First-principles data

At the GGA-PBEsol level, ScZn2 (P6/mmm) shows a compression modulus of 87 GPa.
According to SevenNet-0 (machine-learned potential), B<sub>2</sub>BaBe<sub>2</sub>F<sub>2</sub>O<sub>6</sub>Zn (P-3, trigonal) has a compression modulus of 89 GPa.
At the MACE-MPA-0 (machine-learned potential) level, Mn2Fe2Ni3 (R3m) shows a compression modulus of 142 GPa.
According to GGA-PBEsol, C<sub>2</sub>Nb<sub>2</sub>Zr (Immm, orthorhombic) has a compression modulus of 208 GPa.
According to PET-OMat-S (machine-learned potential), CePd2Al7In (Cm) has a compression modulus of 86 GPa.
At the SevenNet-l3i5 (machine-learned potential) level, AuBa<sub>4</sub>Pd (C2/c, monoclinic) shows a compression modulus of 36 GPa.
According to PET-MAD-S 1.6 (machine-learned potential), GaHfSb<sub>2</sub>Zr<sub>5</sub> (Amm2, orthorhombic) has a compression modulus of 105 GPa.
According to GGA-PBEsol, Ga<sub>2</sub>LaNiRu (P4/nmm, tetragonal) has a compression modulus of 111 GPa.
According to PET-MAD-S 1.6 (machine-learned potential), AuPt<sub>2</sub>Sr<sub>6</sub> (P-31m, trigonal) has a compression modulus of 27 GPa.
At the PET-OMat-S (machine-learned potential) level, BiSc<sub>4</sub>Se<sub>3</sub> (I4/mmm, tetragonal) shows a compression modulus of 72 GPa.
At the SevenNet-0 (machine-learned potential) level, Ge<sub>2</sub>HfO<sub>8</sub>Sn (Cmmm, orthorhombic) shows a compression modulus of 199 GPa.
At the r²SCAN level, FH<sub>2</sub>K<sub>3</sub> (Immm, orthorhombic) shows a compression modulus of 20 GPa.
At the PET-OMAD-S (machine-learned potential) level, Hf<sub>4</sub>MoPd<sub>3</sub> (P4/mmm, tetragonal) shows a compression modulus of 149 GPa.
At the HSE level, Nb<sub>2</sub>Si<sub>6</sub>W (C222, orthorhombic) shows a compression modulus of 208 GPa.
According to rev-vdW-DF2, ordered AlSiTe<sub>0.25</sub>Se<sub>0.75</sub> (Pm, monoclinic) has a compression modulus of 36 GPa.
According to GGA-PBEsol, Br<sub>6</sub>CsSbSn (P312, trigonal) has a compression modulus of 10 GPa.